First-principles data

DFT-HSE06 run on monoclinic HfO2 in P21/c, Lu on Hf's site next to interstitial Li, charge +1, spin 1/2, about C1 symmetry finished: total spin-up minus spin-down population of the Hf atoms = -0.04 electrons, total spin-up minus spin-down population of the Li atoms = 0.00 electrons, total spin-up minus spin-down population of the Lu atoms = 0.00 electrons, total spin-up minus spin-down population of the O atoms = 1.04 electrons